* rock-salt MgO with 1 Sc for Mg and 1 Li for Mg in 16 formula units, lowest arrangement found, stress-free, space group I4/mmm, pseudocubic axes a ≤ b ≤ c: DFT (LDA) (remark: the same calculation in r2SCAN+rVV10 missed its lab check) soft-mode frequency along a 357 cm-1, soft-mode frequency along b 357 cm-1, soft-mode frequency along c 350 cm-1, soft-mode share of the ionic permittivity along a 0.13, soft-mode share of the ionic permittivity along b 0.13, soft-mode share of the ionic permittivity along c 0.27
* rutile TiO2 with 2 In for Ti and 2 interstitial H in 8 formula units, lowest arrangement found, stress-free, space group Pm, the ideal rutile cell's axes a ≤ b: DFT-PBEsol (remark: the same calculation in r2SCAN+rVV10 missed its lab check; the cell is polar, so this may be a frozen ferroelectric's response; undoped rutile TiO2 comes out much too soft) soft-mode frequency along a 108 cm-1, soft-mode frequency along b 108 cm-1, soft-mode frequency along c 105 cm-1, soft-mode share of the ionic permittivity along a 0.25, soft-mode share of the ionic permittivity along b 0.32, soft-mode share of the ionic permittivity along c 0.23